tetragonal CuNb₄Si in P4/mcc, No. 124 was studied in r2SCAN+rVV10, where its heat of formation equals -0.3 eV per atom.